Within rev-vdW-DF2, trigonal Au₂Ge₂Te₅ (P-3m1) is found to have an incompressibility of 62 GPa.

orthorhombic AlGaNP (Pmm2) was studied in SevenNet-0 (machine-learned potential), where its incompressibility equals 87 GPa.

theta-Al₂O₃ (C2/m) was studied in rigid-ion Morse (force field), where its incompressibility equals 218 GPa. In the lab, Al2O3 (phase not stated) shows a bulk modulus of 254.4 GPa (298 K, crystalline).

Within PBE, cubic AlIr (Pm-3m) (on the lattice of NiAl) is found to have an incompressibility of 393 GPa.

Within PBE, bcc Nb is found to have an incompressibility of 170 GPa. Experimentally, it has a bulk modulus of 170.3 GPa (bcc, polycrystal, 298 K).

Within MACE-MPA-0 (machine-learned potential), monoclinic Al₂N₅Sc₃ (C2/m) is found to have an incompressibility of 216 GPa.

Within MACE-MPA-0 (machine-learned potential), PbGe7 (Pmm2) is found to have an incompressibility of 60 GPa.

Within PET-OMat-S (machine-learned potential), cubic Sb₄Si₃ (I-43d) is found to have an incompressibility of 38 GPa.